Computed values

* Hf2Co3Ni (R-3m, #166): r2SCAN fractional change in magnetic moment per fractional change in volume 1.70, K 173 GPa